When the transition state in the aqueous cleavage of the Al-N bond of Al(OH)F(H2O)-NHAl(OH)2(H2O) (a cluster model of AlN) by acid hydrolysis with H3O⁺ (3 further explicit waters, etchant at 1 mol/L, hydrolysis; at this point: Al-N breaks and H transfer) is calculated with B3LYP-D4/C-PCM, the Al–N distance to the leaving group is 2.878 Å and the absolute value of the imaginary frequency is 177 1/cm.

We ran ωB97X-D3(BJ) on the gas-phase ligand exchange AlH(CH3)2 + Al(N(CH3)2)3 → Al(N(CH3)2)(CH3)2 + AlH(N(CH3)2)2 and found that its Al–N internuclear separation for the new bond in the first-listed product is 1.78 Å, its Mayer bond order (MBO) of the newly formed Al–N bond in the first product is 1.14, its Hirshfeld stockholder charge on the first product's aluminum atom is 0.57 e, its distance between the newly bonded Al and H atoms in the second product is 1.58 Å, its BO_Mayer(Al–H) of the new bond in product 2 is 0.98 and its Hirshfeld charge at the Al center of the second product is 0.53 e.

We ran ωB97X-D3(BJ) on the transition state of the gas-phase protolysis Al(N(CH3)2)3 + PH3 → Al(N(CH3)2)2(PH2) + HN(CH3)2 (singlet path) and found that its Al-N distance (breaking bond) is 1.88 Å, its MBO of the breaking Al–N bond is 0.77, its H-P distance (breaking bond) is 1.70 Å, its MBO of the breaking H–P bond is 0.53, its r_Al–P (forming bond) is 2.73 Å and its Al–P Mayer bond order (forming bond) is 0.51.